Simulation summary

Compound & Space group & Case & Functional & Remark & Result \\
\hline
LaZrGe & I4/mmm & neutral La vacancy ($\mathrm{V_{La}}$), 30-atom cell & DFT-r2SCAN & - & N(E) within ~0.4 eV of E$_F$ 1.067 states/eV per atom \\
Pd$_5$Au$_2$Cu & Pbam & neutral Pd-on-Cu antisite ($\mathrm{Pd_{Cu}}$), 32-atom cell & DFT-r2SCAN & - & N(E) within ~0.4 eV of E$_F$ 1.047 states/eV per atom \\
Mg$_2$Ni$_3$Si Laves phase & - & - & AM05 & - & N(E) within ~0.4 eV of E$_F$ 0.447 states/eV per atom \\
PdAg$_5$Sn$_2$ & P3m1 & Li-for-Ag substitution ($\mathrm{Li_{Ag}}$) (site 3 of 5), 5% Li & DFT-r2SCAN & doubtful: differences from other cells or methods may come from unequal k-meshes, smearings or other settings & N(E) within ~0.4 eV of E$_F$ 0.324 states/eV per atom \\
LaCoIr & Imma & - & optB88-vdW & - & N(E) within ~0.4 eV of E$_F$ 1.184 states/eV per atom \\
Ti$_4$AuSiN$_2$ & P$\bar{6}$m2 & Ge-for-Si substitution ($\mathrm{Ge_{Si}}$), 1 in 4 & r²SCAN-L & - & N(E) within ~0.4 eV of E$_F$ 0.537 states/eV per atom \\
AgCu$_4$ & C2/m & Co-for-Cu substitution ($\mathrm{Co_{Cu}}$), 1 in 24 & HISS & - & N(E) within ~0.4 eV of E$_F$ 0.199 states/eV per atom; near-E$_F$ spin polarization -1.07 %; net spin magnetic moment per cell 1.968 Bohr magnetons; largest local spin magnetic moment μ$_{spin}$ 1.984 Bohr magnetons \\
Pd12CuSb3 & P4/mmm & neutral Sb-on-Pd antisite (site 4 of 5), 32-atom cell & DFT-PBEsol & - & N(E) within ~0.4 eV of E$_F$ 0.488 states/eV per atom \\
Mg5PdZn2 & Fmmm & neutral Pd vacancy, 32-atom cell & DFT-r2SCAN & - & N(E) within ~0.4 eV of E$_F$ 0.302 states/eV per atom \\
ScHfZr$_6$ & P$\bar{6}$m2 & - & r²SCAN+SOC & - & N(E) within ~0.4 eV of E$_F$ 0.854 states/eV per atom \\
Hf$_5$Si$_4$ & P$\bar{3}$1m & neutral Si vacancy ($\mathrm{V_{Si}}$) (8-fold site), 54-atom cell & DFT-HSE06 & - & N(E) within ~0.4 eV of E$_F$ 0.356 states/eV per atom \\
YPd2Al & P63/mmc & Cd substituting for Al, 1 in 8 & AM05 & - & N(E) within ~0.4 eV of E$_F$ 0.544 states/eV per atom \\